According to r2SCAN, Ca3W2N6 in I4/mmm has a modulus of elasticity in shear of 64.3 GPa, a Young's modulus (Y) of 169 GPa, a negative ratio of transverse to axial strain of 0.32, a ρ of 6.39 g/cm^3, a bulk modulus of 149 GPa and a universal anisotropic index of 1.3.
At the r2SCAN level, TiAu4Zn3 in P4/mmm (remark: metallic, and in good metals electrons carry most of the heat) shows a K/G of 5.96, a longitudinal acoustic velocity of 3.55 km s⁻¹, a vt of 1.31 km s⁻¹, an average elastic wave velocity vm of 1.49 km s⁻¹, a θ_Debye of 176 K and a glass limit of κ_lat of 0.54 W/(m·K).
At the r2SCAN level, BaMg9Zn2 in I41/amd shows an Im ε_inter at ħω = 0.5 eV of 90, an Im ε_inter at ħω = 0.75 eV of 84, an Im ε_inter at ħω = 1 eV of 73, an Im ε_inter at ħω = 1.25 eV of 64, an Im ε_inter at ħω = 1.5 eV of 43 and an Im ε_inter at ħω = 2 eV of 21.
According to r2SCAN+rVV10, C₁₄H₁₂N₂O₄Pb in P1̄ has an electron effective mass at 7° from the normal to the ab plane of 2.6 m₀, a me* at 21° from [11̄0] of 5.9 m₀ and a me* at 13° from [110] of 12 m₀.